* Ca2Ir2Ge (Immm): r2SCAN volume 20 Å³ per atom
* tetragonal ScOI (P4/nmm, #129): r2SCAN+rVV10 theoretical band gap 2.3 eV
* orthorhombic ZrTi2Ga (Cmcm, #63), temperature: 1200: PET-OMat, by classical dynamics at 300 K linear thermal expansion at 300 K in dynamics under a universal potential 9.4 10⁻⁶/K
* tetragonal MgCuSi (P4/nmm, #129): r2SCAN volume 16 Å³ per atom
* tetragonal LiSiON (P42/m, #84): r2SCAN net magnetic moment 0.0 μB per atom
* CaHfF6 (Fm-3m): r2SCAN density 3.59 g/cm³, energy above competing phases 26 meV/atom, cohesive energy 5.85 eV/atom
* La2Ag (I4/mmm): PBE formation energy -0.2 eV per atom
* cubic LaRu3C (Pm-3m, #221), (111) face: r2SCAN surface energy 1.8 J/m²